Calculated properties

formula & case & theory & remark & assigned motion's contribution to the vibrational band [%] \\
\hline
H-terminated Si(100)-(2×1) (one H per dimer atom) & band of the wag of CH2 bonded to two C (one mode per cell) at the reacting site after the step Si-H* + Si(nPr)(OMe)3 → Si-Si(nPr)(OMe)2* + MeOH, slab model with a cell area of 1.2 nm² & r²SCAN+rVV10 & the product may have lower forms & 62 \\
amorphous SiO2 with 4.1 OH per nm² & band of the Si-O stretch of OH bonded to Si (mixed with the motion of the slab's own bonds; the lower in wavenumber of 2 such; one mode per cell) at the reacting site before the step O-H* + SiPh(OMe)3 → O-SiPh(OMe)2* + MeOH, 1.5 nm² cell & r²SCAN+rVV10 & one small patch, and a learned potential made the glass; less sure, as it couples to atoms that were held & 60 \\